At the detailed balance with unit sticking on RPBE//rev-vdW-DF2 level, the HN(CH3)2/W(110) adsorption system (remark: the same calculation in rev-vdW-DF2 missed its lab check on binding energies) shows a log10 of the thermal desorption rate constant k_des in s⁻¹ at 200 °C of 11.9, a log10 of the thermal desorption rate constant k_des in s⁻¹ at 300 °C of 12.8 and a log10 of the thermal desorption rate constant k_des in s⁻¹ at 400 °C of 13.3.

At the detailed balance with unit sticking on optB88-vdW//rev-vdW-DF2 level, surface-bound HI on IrSi (011) in the b < a < c axis setting, Si-terminated (remark: the same calculation in rev-vdW-DF2 missed its lab check on binding energies; some starts fell apart, so it may be short-lived) shows a log10 of the thermal desorption rate constant k_des in s⁻¹ at 200 °C of 10.5, a log10 of the thermal desorption rate constant k_des in s⁻¹ at 300 °C of 11.1 and a log10 of the thermal desorption rate constant k_des in s⁻¹ at 400 °C of 11.6.

According to detailed balance with unit sticking on optB88-vdW//rev-vdW-DF2, Ta(CH3)3Cl2 adsorbed on N-terminated ε-TaN(10-11) (remark: the same calculation in rev-vdW-DF2 missed its lab check on binding energies; some starts fell apart, so it may be short-lived) has a log10 of the thermal desorption rate constant k_des in s⁻¹ at 200 °C of -16.5, a log10 of the thermal desorption rate constant k_des in s⁻¹ at 300 °C of -10.1 and a log10 of the thermal desorption rate constant k_des in s⁻¹ at 400 °C of -5.6.

According to detailed balance with unit sticking on optB88-vdW//rev-vdW-DF2, Rh(acac)(cod) adsorbed on Rh(211) (acac: acetylacetonate, cod: 1,5-cyclooctadiene) (remark: the same calculation in rev-vdW-DF2 missed its lab check on binding energies) has a log10 of the thermal desorption rate constant k_des in s⁻¹ at 200 °C of -12.7, a log10 of the thermal desorption rate constant k_des in s⁻¹ at 300 °C of -7.1 and a log10 of the thermal desorption rate constant k_des in s⁻¹ at 400 °C of -3.1.